We ran HSE06 on r²SCAN geometries on an O atom (bonded to 1 In and 3 Zn; 3.88 Å from the defect) at an O vacancy (charge +2; the missing O was bonded to 2 In and 2 Zn; nearest metals Zn at 1.9 Å, Zn at 2.3 Å, In at 2.3 Å, In at 3.0 Å and Zn at 3.3 Å) in amorphous InGaZnO4 of low density (4.75 g/cm³) (remark: such values missed their lab check; a learned potential made the glass; the structure isn't a minimum in HSE06; includes a lasting rearrangement of the glass) and found that its ¹⁷O quadrupole coupling constant (C_Q) is 2.98 MHz.